First-principles data

crystal & space group & system & theory & remark & result & measured \\
\hline
cubic Be$_{4}$Se$_{3}$O & P$\bar{4}$3m & under uniaxial strain of +1% in the [110] direction & LDA & without LO-TO splitting & ω$_{max}$(Γ) 657 1/cm & - \\
Mg2La2Au2Si3Ge & C2 & - & r2SCAN+SOC & - & enthalpy of formation -0.69 eV atom⁻¹ & - \\
triclinic B$_{6}$N$_{2}$P$_{2}$SbAs & P1 & - & HSE06 & doubtful & hole effective mass (harmonic mean over directions) 0.443 m₀ & - \\
SrPdSb & P-6m2 & +3% uniaxial strain along [1-100] & PET-OMAD-S (machine-learned potential) & - & strain energy 3.904 meV per atom; uniaxial stress (tension positive) 1.540 GPa & - \\
rhombohedral Na$_{2}$YAgI$_{6}$ & R3 & - & PBEsol & - & average volume per atom 37.7 Å³ per atom & - \\
rock-salt zinc oxide & Fm$\bar{3}$m & under uniaxial strain of -1.5% in the [111] direction & HISS & - & theoretical energy band gap 3.83 eV & unstrained ZnO (P63mc): band gap = 3.2 eV (bulk) \\
tetragonal CuNiGaAl & P4mm & - & r2SCAN & - & electron-phonon resistivity at 300 K 7.4 uOhm cm & - \\
LaAuGe & P-6m2 & - & optB86b-vdW+U & - & mean density of states in a window of roughly ±0.2 eV centred on E$_{F}$ 0.726 states/eV per atom; average band velocity magnitude at E$_{F}$ 3.162 10⁵ m/s & - \\